| crystal | space group | case | functional | remark | result |
|---|---|---|---|---|---|
| ordered HfGa0.5Al1.5 | R-3m | neutral Al-on-Ga antisite defect (Al_{Ga}), 24 atoms/cell | DFT-HSE06 | - | electronic density of states near the Fermi level (within about 0.4 eV) 0.252 states/eV per atom |
| GaTa4B | P4/mcc | - | DFT-HSE06 | - | calculated E_gap 0.00 eV |
| Sc3Ru2Ir | P-3m1 | (10-10) surface, 3.9 Å film | DFT-r2SCAN | - | work function Φ 2.63 eV |
| Ca3Li4Si2N6 | C2/m | neutral vacant Ca site (Va_{Ca}) (12-fold site), 30-atom supercell, elemental reference states | DFT-HSE06 | doubtful: it includes the strain energy of another functional's geometry | energy of formation 5.14 eV |
| In25Tl2Pd18 | C2/m | near configuration | DFT-HSE06 | doubtful: it includes the strain energy of another functional's geometry | pairwise interaction energy ΔE_int (positive = repulsive) -0.021 eV |
| (001)-oriented PtBa4P surface | C2/c | 6.3 Å thick | PET-OMAD-S (machine-learned potential) | - | surface energy σ 0.21 J/m^2 |
| Pt2Sn3 | P63/mmc | Ge substituting for Pt, 25% Ge | DFT-HSE06 | - | electronic density of states near the Fermi level (within about 0.4 eV) 0.343 states/eV per atom |
| Sc2S2Se | Immm | Br-for-Se substitution (Br_{Se}), 1 in every 7 substituted | DFT-PBEsol | - | calculated widest gap in the density of states around EF 1.098 eV; calculated E_gap (HOMO-LUMO) 0.000 eV |
| (110)-oriented MoTi2Mg surface | P4/mmm | 9.1 Å thick | r2SCAN+rVV10 | - | electronic density of states near the Fermi level (within about 0.2 eV) 1.186 states/eV per atom |
| Pd3Au3Cu2 | Immm | (100) surface, 7.8 Å film | DFT-PBEsol | - | electronic density of states near the Fermi level (within about 0.2 eV) 0.501 states/eV per atom |
| Ga3In3P4Sb2 | P1 | neutral vacant Ga site (Va_{Ga}) (next to 1 In, 1 P and 2 Sb), 36-atom supercell, elemental reference states | DFT (LDA) | doubtful: it includes the strain energy of another functional's geometry | energy of formation 2.05 eV |
| (100)-oriented AuCo2Zr2 surface | P4/mbm | 3.4 Å thick | r2SCAN+rVV10 | - | electronic density of states near the Fermi level (within about 0.2 eV) 0.744 states/eV per atom; spin polarization near the Fermi level 5.16 %; largest single-site spin moment (m_max) 1.433 μ_B |